DFT results

MS0 predicts that Bi₂O₂Sr₅ (space group P4/mmm) has a harmonic mean of the directional hole effective masses of 0.203 m_e. r2SCAN predicts that AlGa₃Mg₂Te₈ (space group C2) has a harmonic mean of the directional hole effective masses of 0.360 m_e and an E_mix (ref. MgGa₂Te₄ and MgAl₂Te₄, both I-4) of 0.806 meV/atom. HSE06 predicts that Ca₄Li₃NaSn₄Tl₄ (space group P-43m) (remark: doubtful: the gap is so narrow that the bands may be inverted) has a harmonic mean of the directional hole effective masses of 0.069 m_e. r2SCAN+D3(BJ) gives a free-standing 2D crystal of AlGaS₃ (space group Cmc2₁) (2 layers) a harmonic mean of the directional hole effective masses of 1.733 m_e. SCAN predicts that LiNaRb₂Te₂ (space group P-4m2) (remark: doubtful) has a harmonic mean of the directional hole effective masses of 0.973 m_e. PBEsol predicts that CaO₈Sr₃Zn₄ (space group Pm) (remark: doubtful) has a harmonic mean of the directional hole effective masses of 3.243 m_e. HLE17 predicts that C₂CsPtRb (space group P3m1) (remark: doubtful) has a harmonic mean of the directional hole effective masses of 0.646 m_e. r2SCAN+D3(BJ) predicts that a free-standing 2D crystal of AlGeTe₃ (space group P-31m) (2 layers) has a harmonic mean of the directional hole effective masses of 0.239 m_e. r2SCAN+D3(BJ) predicts that Hf₃S₄Se₈Sn₂Zr (space group Cm) has a harmonic mean of the directional hole effective masses of 0.295 m_e and an E_mix (ref. Hf₂SnS₂Se₄ and Zr₂SnS₂Se₄, both P3m1) of 0.989 meV/atom. MS1 gives Ca₃MgN₆Nb₂ (space group P1) (remark: doubtful: this method may have relaxed the cell to another structure than the given one) a harmonic mean of the directional hole effective masses of 1.032 m_e. r2SCAN+rVV10 predicts that ClHfSe₂Tl (space group P2₁/m) has a harmonic mean of the directional hole effective masses of 0.584 m_e. r2SCAN+D3(BJ) predicts that AlGaI₂S₂ (space group Pc) has a harmonic mean of the directional hole effective masses of 0.791 m_e, a GH of 12.62 GPa, a VRH Young's modulus of 30.83 GPa, an E_mix (ref. GaSI and AlSI, both Pmn21) of 1.032 meV/atom and a Voigt-Reuss-Hill Poisson ratio ν_VRH of 0.222. r2SCAN+D4 gives BaBi₂O₆ (space group P-31m) (remark: doubtful) a harmonic mean of the directional hole effective masses of 2.242 m_e. PBEsol predicts that Al₃Au₂Cu₂InTe₈ (space group C2) has a harmonic mean of the directional hole effective masses of 0.134 m_e and an E_mix (ref. AuCuIn₂Te₄ and AuCuAl₂Te₄, both I-4) of 5.402 meV/atom. r2SCAN+D3(BJ) predicts that antifluorite beryllium carbide has a harmonic mean of the directional hole effective masses of 0.292 m_e. SCAN+rVV10 gives HgS₄SnTl₂ (space group C2) a harmonic mean of the directional hole effective masses of 0.639 m_e. PBEsol gives AuBaTe₃Y (space group Cmcm) a harmonic mean of the directional hole effective masses of 0.240 m_e and a median optical transition energy E_med of 3.368 eV. r2SCAN gives BiCsSTe (space group R3m) (remark: doubtful) a harmonic mean of the directional hole effective masses of 0.703 m_e. PBEsol predicts that AsCa₄Cd₂P₃Zn₂ (space group Pm) (remark: doubtful) has a harmonic mean of the directional hole effective masses of 0.753 m_e. PBEsol gives AlB₇Sb₈ (space group Imm2) (remark: doubtful: the gap is so narrow that the bands may be inverted) a harmonic mean of the directional hole effective masses of 0.242 m_e. PBEsol predicts that SrTeF6 (space group C2/m) (remark: doubtful) has a harmonic mean of the directional hole effective masses of 1.152 m_e. r2SCAN predicts that Cd2BiSbO6 (space group R3) has a harmonic mean of the directional hole effective masses of 2.188 m_e, a GH of 43.07 GPa, a VRH Young's modulus of 115.9 GPa, a c11 of 227.2 GPa, a c12 of 134.6 GPa and a c13 of 80.13 GPa. LAK predicts that BrCl₄Cs₄I₃Pb₂ (space group Amm2) has a harmonic mean of the directional hole effective masses of 0.644 m_e. LDA gives niobium(V) oxide (space group P2₁/m) (remark: doubtful) a harmonic mean of the directional hole effective masses of 2.663 m_e.